Calculated properties

We ran transition-state theory on HSE06-D3(BJ)//r2SCAN+rVV10 on the etch step (*O)2Si(OH)2 + HF(g) + H2O(g) → (*O)SiF(OH)2 + *OH + H2O(g) (HF breaking the Si-O back bond, with H2O as the proton's relay) on OH-terminated a-SiO$_2$, 4.1 OH/nm² (initial d(Si–O) = 1.60, 1.63, 1.64, 1.64 Å at one Si site, 1.45 nm² supercell) (remark: r2SCAN+rVV10 missed its lab check on barriers; one patch of a glass that a learned potential made; one site of one small amorphous model; the surface is metastable, as it has a lower form) and found that its log10 of the unimolecular rate constant in s⁻¹ at 25 °C, adsorbed state to transition state is -6.1, its log10 of the unimolecular rate constant in s⁻¹ at 250 °C, adsorbed state to transition state is 1.4 and its log10 of the unimolecular rate constant in s⁻¹ at 600 °C, adsorbed state to transition state is 5.3.